{"formula": "Co/Si-terminated CoSi₂(110) with one Co atom 1.9 Å below the surface replaced by Nb", "case": "Nb moves off-site on relaxation", "xc": "rev-vdW-DF2", "remark": "this method missed its lab check on pure metals", "Nb-for-Co substitutional energy E_subst (reference states: pure solid Nb, pure ferromagnetic solid Co) [eV]": 1.56}
{"formula": "dissociation of adsorbed SiH₃Cl into adsorbed SiH₂Cl and H on CO-precovered Ni/Si-terminated NiSi(111) (8.6 CO/nm²)", "case": "surface cell area 1.16 nm²", "xc": "RPBE//rev-vdW-DF2", "remark": "the surface itself rearranges; the reactant is unbound in this method, so this means little", "E_a from the adsorbed reactant [eV]": 1.37}
{"formula": "Ni-decorated (11-23)[1-100] symmetric tilt grain boundary in hcp Ru", "case": "substitutional solute on the Ru site, 1.21 atoms nm⁻²", "xc": "r²SCAN", "nearest-neighbour Ni–Ru spacing (minimum) [Å]": 2.44, "nickel solute charge by Bader partitioning [e]": -0.01, "GB expansion along the plane normal, referenced to the clean GB [Å]": -0.03}
{"formula": "nonpolar layered hexagonal Al₀.₆₇Sc₀.₃₃N with its layers held flat and zinc substituting for 4.17% of the cations and oxygen for 4.17% of the anions", "case": "cell and ions relaxed to zero stress, single Al₃₀Sc₁₆Zn₂N₄₆O₂ SQS cell", "xc": "r²SCAN+rVV10", "effective coordination number of Al": 4.5, "average bond length of Al [Å]": 1.971, "effective coordination number of Sc": 4.8, "average bond length of Sc [Å]": 2.105, "effective coordination number of Zn": 4.6, "average bond length of Zn [Å]": 2.080}
{"formula": "a Ge dangling bond (backed by two Si and one Ge) near the interface of SiO2 on relaxed Si0.5Ge0.5(001)", "case": "0.5 Å into the Si0.5Ge0.5 from interface 2, total charge 0, reaction: Ge• + HCl → Ge-Cl + H", "xc": "r²SCAN+rVV10", "remark": "one path at one site in one model; a route with other bond changes is lower; the released atom ends up bonded, not free; not checked against measurements", "E_TS − E(DB⁰) − E(HCl, gas) [eV]": 0.77}
{"formula": "otherwise hydrogen-covered silicon (110) face", "case": "band of the scissor of BH2 bonded to two Ge (one mode per cell) at the reacting site after the step B2H6(g) → BH3* + BH3(g) (at two bonded surface atoms (bare Ge and bare Ge)), cell area 1.3 nm²", "xc": "PBEsol", "remark": "not checked against measurements; the product may have lower forms", "surface-normal component of the infrared intensity per cell [km/mol]": 19}
{"formula": "amorphous In-Zn oxide (In:Zn = 1:3)", "case": "O atom (bonded to 1 In and 3 Zn; 2.80 Å from the defect) at interstitial H (charge +1; as a hydroxyl; nearest metals Zn at 2.3 Å, Zn at 2.4 Å, In at 2.7 Å, Zn at 2.9 Å and Zn at 3.2 Å)", "xc": "r²SCAN", "remark": "not checked against measurements; a learned potential made the glass; includes a lasting rearrangement of the glass; without the cell's charged background, about 0.2 eV higher per unit of positive charge; with the core hole its sign may differ", "initial-state oxygen 1s core-electron binding energy minus its mean value in the film without defects [eV]": -0.37, "initial-state O 1s core-level binding energy shift relative to the same atom in the defect-free structure [eV]": 0.02}
{"formula": "cubic yttria", "sg": "Ia-3", "case": "(Va_O + Ge_Y) complex, charge +1, on the Y site with 6 O at 2.25 to 2.33 Å, atom: O with 1 Ge at 1.92 Å and 3 Y at 2.34 to 2.41 Å, 1.9 Å from the defect", "xc": "PBEsol ΔSCF on r²SCAN geometries", "remark": "such values missed their lab check", "O 1s core-level binding energy shift from the defect-free crystal [eV]": 0.53}
{"formula": "the gas-phase ligand exchange RhCl3 + SiH3N(CH3)2 → Rh(N(CH3)2)Cl2 + SiH3Cl", "xc": "transition-state theory with Eckart tunneling on PBE0-D3(BJ)//ωB97X-D3(BJ)", "remark": "not checked against measurements; in ωB97M-V at 300 °C it's limited by collisions, so only an upper bound; a ground state's spin is unsure; part of the path wasn't followed, so the barrier may be higher; needs a change of spin, so may be far slower; overstated, as the saddle lies below the reactants", "log10 k_HPL (singlet pathway, T = 100 °C, k in cm³/molecule/s)": -9.5, "log10 k_HPL (singlet pathway, T = 200 °C, k in cm³/molecule/s)": -9.5, "log10 k_HPL (singlet pathway, T = 300 °C, k in cm³/molecule/s)": -9.4, "log10 k_HPL (singlet pathway, T = 400 °C, k in cm³/molecule/s)": -9.4}
{"formula": "gas-phase dissociation Cu(nacnac)(CNMe) → Cu(CNMe) + nacnac", "case": "CNMe: methyl isocyanide, nacnac: N,N'-dimethyl-2,4-pentanediiminato", "xc": "B2GP-PLYP-D3(BJ)//ωB97X-D3(BJ)", "remark": "not checked against measurements; spin-contaminated", "dissociation energy at 0 K [eV]": 4.69}
{"formula": "amorphous oxide of Ga and Zn in the atomic ratio 5:1", "case": "O atom (neighbours Ga at 1.89 Å (which has 4 O), Ga at 1.90 Å (4 O), Ga at 2.02 Å (5 O), Ga at 2.05 Å (5 O); 3.69 Å from the defect) at an O vacancy (charge +2; the missing O was bonded to 3 Ga; nearest metals Ga at 1.8 Å, Ga at 1.9 Å, Ga at 2.6 Å, Ga at 3.2 Å and Ga at 3.3 Å)", "xc": "HSE06 ΔSCF on r²SCAN geometries", "remark": "not checked against measurements; a learned potential made the glass; includes a lasting rearrangement of the glass; without the cell's charged background, about 0.2 eV higher per unit of positive charge", "O 1s core-level binding energy shift relative to the O average in the defect-free film [eV]": 1.00}
{"formula": "amorphous 3:1:2 indium-gallium-zinc oxide", "case": "Zn atom (with a share of the trapped electrons; neighbours O at 1.90, 2.08 and 2.35 Å; nearest metal Ga at 2.42 Å; 2.07 Å from the defect) at an O vacancy holding one H (charge -1; as H on metal; the missing O was bonded to 1 In, 1 Ga and 2 Zn; nearest metals Ga at 2.0 Å, Zn at 2.1 Å, Zn at 2.1 Å, In at 2.5 Å and Ga at 3.3 Å)", "xc": "r²SCAN", "remark": "a learned potential made the glass; it may ionize in a larger cell; metals trap two of the electrons, and in HSE06 such forms are almost never as stable as charge +1", "change in s-orbital occupation in the atomic sphere relative to the same atom in the defect-free structure": 0.11}
{"formula": "Re-doped Cu Σ5 (210)[001] symmetric tilt grain boundary (fcc)", "case": "Cu substitutional site, 1.7 Å off the boundary plane, 1 solute/0.86 nm²", "xc": "r²SCAN", "remark": "this method missed its lab check", "E_seg vs. substitutional solute in bulk Cu (E_seg < 0: segregation favored) [eV]": -0.07}
{"formula": "boron nitride", "sg": "F-43m", "case": "(Be_B + Be_B) complex, charge -1, spin 1/2, about C2v symmetry, nucleus: N with 4 B at 1.55 to 1.57 Å, 2.47 Å from the atom with the most spin, mean of 4 alike", "xc": "r²SCAN on HSE06 geometries", "e²Qq/h (¹⁴N) [MHz]": 0.23, "spin density integrated over the atom's Voronoi cell [electrons]": 0.028}
{"formula": "unsupported 6-cation-layer (001) slab cleaved from ferroelectric o-HfO₂ (Pca21)", "case": "polar axis c, 1×2 cell, with 2 × (OH⁻ added on the positive face and H⁺ added on the negative face), doped with 2 N for O and 1 O vacancy per 52 Å² cell, dopants in the outermost cation layer at the polarization's negative face", "xc": "r²SCAN+rVV10", "remark": "this method missed its lab check; the doped film is only metastable with the dopants in the middle; includes a rearrangement of a face with the dopants in the middle", "ΔE_seg referenced to the centre of the slab (negative favours segregation) [eV per N]": -1.053}
{"formula": "restructured C54 TiSi₂(001) with 15.3 Br nm⁻² adsorbed on the initially bare surface", "case": "1.57 nm² surface cell", "xc": "r²SCAN+rVV10", "remark": "a lower structure may exist; a rebuilt layer, which a real surface needn't reach; r2SCAN+rVV10's magnetism here may be an artefact", "pre-modification mean Bader charge, lifted surface Ti bonded to 4 added Br [e]": 1.23, "mean Bader charge on the modified surface, lifted Ti bonded to 4 added Br [e]": 1.48, "Ti–Si bond length before modification, averaged over the intact back bonds of raised surface Ti bonded to 4 added Br [Å]": 2.585, "avg. Ti–Si backbond length, post-modification (intact bonds only, raised surface Ti with 4 added Br attached) [Å]": 2.753}
{"formula": "Hf₀.₇₅Zr₀.₂₅O₂ + 6.25 at.% Ge (cation basis), orthorhombic Pbca, antipolar", "case": "cell and ions relaxed to zero stress, single Hf₂₃Zr₇Ge₂O₆₄ SQS cell", "xc": "r²SCAN+rVV10", "effective coordination number of O": 3.4, "average bond length of O [Å]": 2.117}
{"formula": "amorphous 1:1:4 indium-gallium-zinc oxide", "case": "15 O atoms (those within 4 Å of the defect) at an O vacancy holding one H (charge -1; as H on metal; the missing O was bonded to 1 In and 2 Zn; nearest metals Zn at 1.6 Å, Zn at 1.8 Å, In at 1.8 Å, Zn at 2.8 Å and In at 2.9 Å)", "xc": "r²SCAN", "remark": "not checked against measurements; a learned potential made the glass; metals trap two of the electrons, and in HSE06 such forms are almost never as stable as charge +1; without the cell's charged background, about 0.2 eV higher per unit of positive charge", "initial-state contribution to the mean oxygen 1s binding-energy shift from the same atoms in the absence of the defect [eV]": -0.16}
{"formula": "amorphous HfO2 on amorphous InGa3Zn2O8", "case": "O atom (bonded to 1 Al at 1.94 Å, 1 Ga at 2.10 Å and 2 Hf at 2.27 to 2.28 Å; bonded to the added Al; 0.9 Å into the amorphous InGa3Zn2O8 from the interface) at Al on Ga's site with added H (charge +1; 1.4 Å into the amorphous InGa3Zn2O8 from the interface) in a stack", "xc": "PBEsol ΔSCF on HSE06 geometries", "remark": "atoms' shifts narrowly missed their lab check; one small model of the interface", "O 1s core-level shift with respect to the mean binding energy in the interior of a-InGa₃Zn₂O₈ without the defect [eV]": -0.20, "initial-state component of the O 1s binding-energy shift, referenced to the average peak position inside the pristine a-InGa₃Zn₂O₈ [eV]": -0.23, "final-state term in ΔE_B(O 1s), taking the interior mean of the defect-free amorphous InGa₃Zn₂O₈ as zero [eV]": 0.03}
{"formula": "interstitially incorporated Ru in amorphous Y₂O₃", "case": "q = +2, mean over supercells", "xc": "r²SCAN", "remark": "not checked against measurements; a learned potential made the glass; may be too low, as a lower state was found; a lower path may be missing", "migration barrier over 10 Å from the lowest-energy site [eV]": 3.58}
{"formula": "aluminum nitride", "sg": "P6₃mc", "case": "brittle cleavage along a (10-10) sheet of Ge solutes occupying Al lattice sites, WZ phase, Ge coverage of the plane 1.62 nm⁻² = 1 per 4 primitive surface cells, cell charge q = 0, interlayer distance at the cut 1.79 Å, both surfaces Al–N terminated", "xc": "PBEsol on rescaled r²SCAN geometries", "remark": "not checked against measurements", "W_sep(with Ge) − W_sep(pure) per Ge atom for rigid cleavage [eV]": -2.49, "maximum traction under rigid separation (estimated at the r2SCAN peak-traction opening) [GPa]": 37.3, "relative change in peak traction compared with the pure crystal, estimated at the r2SCAN peak opening [%]": -11.3}
{"formula": "Re3/Co(0001)", "case": "most stable flat-lying geometry", "xc": "RPBE", "min. d(Re–Re), intracluster [Å]": 2.43, "distance to the nearest surface Co atom [Å]": 2.41, "cluster net charge from Bader analysis [e]": 0.08, "cluster-projected net spin moment, Hirshfeld scheme [μB]": 1.2, "cluster–substrate binding energy excluding the relaxation of the detached cluster (positive = bound) [eV]": 9.14}
{"formula": "zirconium trialuminide", "sg": "I4/mmm", "case": "randomly distributed F interstitials, D0₂₃-type, 5.8 for every 100 host lattice sites", "xc": "PBEsol", "typical nearest-neighbor distance d(F–F) [Å]": 2.67, "typical separation of F from its nearest Zr neighbour [Å]": 2.26, "typical separation of F from its nearest Al neighbour [Å]": 1.86, "typical nearest-neighbor distance d(Zr–Zr) [Å]": 4.00, "typical separation of Zr from its nearest Al neighbour [Å]": 2.83, "typical nearest-neighbor distance d(Al–Al) [Å]": 2.81}
{"formula": "TiI₄/Al-terminated Al₃Ti(110) with an I precoverage of 6.4 nm⁻²", "case": "surface cell area 1.4 nm²", "xc": "optB88-vdW//rev-vdW-DF2", "remark": "the same calculation in rev-vdW-DF2 missed its lab check on clean surfaces; the layer has a lower arrangement that the search missed; it binds differently on the clean surface", "change in adsorption energy relative to the clean surface (positive = weaker binding) [eV]": 1.64}
{"formula": "reaction of [RuO(OH)₄] with C₂H₄O₂ in water to give [RuO₂(C₂H₃O₂)(OH)(H₂O)] and H₂O", "case": "ligand, in any protonation state: acetate", "xc": "PBE0-D3(BJ)/SMD//B3LYP-D4 with no outer waters", "remark": "not checked against measurements, and ωB97M-V/SMD's mean absolute error on binding constants is 9.3 log units", "log K_eq at 25 °C": -2.1}
{"formula": "SiHCl₃(ads) → SiHCl₂(ads) + Cl(ads) on Si-terminated Mo₃Si(110), N(CH₃)₂-precovered at 3.7 nm⁻²", "case": "surface cell area 1.35 nm²", "xc": "harmonic transition-state theory on rev-vdW-DF2", "remark": "this method missed its lab check on clean surfaces' barriers; the barrier may be too high, as the path starts above the reactants' lowest state; the search may have missed a lower arrangement of the layer; a lower path may have been missed; DFT didn't follow the whole path", "log10 of the forward rate constant in s⁻¹ at 200 °C": -0.8, "log10 of the forward rate constant in s⁻¹ at 300 °C": 1.3, "log10 of the forward rate constant in s⁻¹ at 400 °C": 2.8, "decadic logarithm of the reactive sticking coefficient at 300 °C in the absence of blocking by the layer": -12.0}
{"formula": "amorphous oxide of In and Ga in the atomic ratio 1:1", "case": "Ga atom (bonded to 4 O; 2.61 Å from the defect) at interstitial H (charge +1; as a hydroxyl; nearest metals Ga at 2.5 Å, In at 2.6 Å, Ga at 2.6 Å, Ga at 2.7 Å and In at 2.8 Å)", "xc": "r²SCAN", "remark": "such values missed their lab check; a learned potential made the glass; includes a lasting rearrangement of the glass", "C_Q(⁷¹Ga) [MHz]": 7.4, "quadrupolar asymmetry parameter η_Q": 0.73}
{"formula": "amorphous oxide of In and Zn in the atomic ratio 2:1", "case": "H atom (neighbours In at 2.01 Å (which has 3 O), In at 2.04 Å (5 O); nearest O at 2.52 and 2.62 Å) at an O vacancy holding one H (charge -1; as H on metal; the missing O was bonded to 4 In; nearest metals In at 1.7 Å, In at 2.4 Å, In at 2.5 Å, In at 2.5 Å and Zn at 2.8 Å)", "xc": "LAK on r²SCAN geometries", "remark": "such values missed their lab check, which had only other elements; a learned potential made the glass; it may ionize in a larger cell; metals trap two of the electrons, and in HSE06 such forms are almost never as stable as charge +1; includes a lasting rearrangement of the glass", "²H quadrupolar coupling constant (C_Q) [MHz]": 0.034, "quadrupolar asymmetry parameter η_Q": 0.29}
{"formula": "hydroxylated β-Ga2O3(010), with 5.8 terminal OH and 5.8 bridging OH per nm²", "case": "reaction O-H* + Ga(iPr)3 → O-Ga(iPr)2* + C3H8 (first ligand exchange), 1.37 nm² cell", "xc": "HSE06-D3(BJ)//r²SCAN+rVV10", "remark": "r2SCAN+rVV10 missed its lab check on barriers", "transition-state energy relative to the adsorbed state [eV]": 0.96, "E_TS relative to separated reactants [eV]": -0.42, "backward barrier from the adsorbed products [eV]": 1.89, "overall energy barrier including desorption (largest rise from any state to a later one) [eV]": 0.96}
{"formula": "AlN (P63mc) with Pb on 2.78% of the Al sites (1.3×10²¹ cm⁻³)", "case": "periodic array of neutral dopants, at the undoped r2SCAN lattice, no spin-orbit coupling", "xc": "HSE06 on r²SCAN geometries", "remark": "not checked against measurements", "ΔE_VBM (doped minus undoped, host cores aligned) [eV]": -0.002, "unfolded spectral weight of the valence band maximum [%]": 80, "Pb share of the VB edge [%]": 1.9, "valence band edge spin splitting (minority minus majority) [eV]": 0.094}
{"formula": "Si-N bond rupture at Si(NH₂)₂-NH in the Si(NH₂)₂NH(SiH₂NH)₃ ring by F⁻ in aqueous solution, as a cluster model of SiN_x", "case": "3 additional explicit water molecules, 1 M etchant, associative mechanism", "xc": "ωB97M-V/SMD//B3LYP-D4", "remark": "this method missed its lab check; ωB97M-V's Si-N barriers are far below those from measured etch rates", "Δ‡G at 25 °C (greatest increase from the reactants or any preceding local minimum) [kJ/mol]": 88.7, "common logarithm of the transition-state theory (TST) rate per bond per second in 1 molar etchant at 25 °C": -2.8, "log10 k_Eyring (second order, per bond, k in L mol⁻¹ s⁻¹, dilute limit, 25 °C)": -2.8}
{"formula": "α-cristobalite SiO2(101) with 4.9 single silanols per nm²", "case": "surface O atom (bonded to Si, and to Ga of the adsorbate; 0.3 Å below the adsorbate-free surface's top heavy atom) beside the adsorbed product of the step O-GaEt2* + O3 → O-GaEt(OOOEt)* (earlier: GaEt3 binds at O-H and loses Et as C2H6), coverage 0.61 per nm²", "xc": "PBEsol ΔSCF on r²SCAN+rVV10 geometries", "remark": "its lab check passed, but had no case like this; the product may have lower forms", "O 1s binding energy (referenced to the vacuum level of the adsorbate-free surface, calibrated to one measured line) [eV]": 536.57, "O 1s relative binding energy (substrate line set to zero) [eV]": -1.37}